Simulation summary

Q: What does DFT-r2SCAN give for C on O's site next to S on O's site in monoclinic HfO2 in P21/c (charge +4, at a 3-fold site of O, C1 symmetry, atom: the defect's C, with 2 O and 2 Hf as neighbours)?
A: The on-site force constant (stiffest axis, with all other atoms held) is 51.8 eV/Å², the on-site force constant (middle axis, with all other atoms held) is 41.1 eV/Å² and the on-site force constant (softest axis, with all other atoms held) is 13.4 eV/Å².

Task: estimate the DFT-r2SCAN result for the complex formed by Ge replacing Si and an O interstitial in low quartz (silica) (charge -2, C1 symmetry, atom: the defect's O, with 1 Si and 1 Ge as neighbours).
Answer: on-site force constant (stiffest axis, with all other atoms held) 31.8 eV/Å², on-site force constant (middle axis, with all other atoms held) 24.0 eV/Å² and on-site force constant (softest axis, with all other atoms held) 4.47 eV/Å²

Q: What does DFT-r2SCAN give for the complex formed by an Ag substitutional and H in an interstitial position in diamond cubic silicon in Fd-3m, No. 227 (charge -1, Cs symmetry, atom: the defect's H, with 1 Si and 1 Ag as neighbours)?
A: The on-site force constant (stiffest axis, with all other atoms held) is 11.2 eV/Å², the on-site force constant (middle axis, with all other atoms held) is 5.26 eV/Å², the on-site force constant (softest axis, with all other atoms held) is 0.37 eV/Å² and the harmonic zero-point energy with H less that with D is 58 meV.

Q: What does DFT-r2SCAN give for the complex formed by H in an interstitial position and O in an interstitial position in 4H-silicon carbide (4H polytype, charge -1, Cs symmetry, atom: the defect's O, with 1 C and 1 Si as neighbours) (remark: the structure may be metastable in r2SCAN)?
A: The on-site force constant (stiffest axis, with all other atoms held) is 62.5 eV/Å², the on-site force constant (middle axis, with all other atoms held) is 12.6 eV/Å² and the on-site force constant (softest axis, with all other atoms held) is 1.64 eV/Å².

Task: estimate the DFT-r2SCAN result for a N interstitial in wurtzite gallium nitride (charge +1, Cs symmetry, atom: the defect's N, with 1 N and 2 Ga as neighbours).
Answer: on-site force constant (stiffest axis, with all other atoms held) 61.4 eV/Å², on-site force constant (middle axis, with all other atoms held) 18.8 eV/Å² and on-site force constant (softest axis, with all other atoms held) 3.81 eV/Å²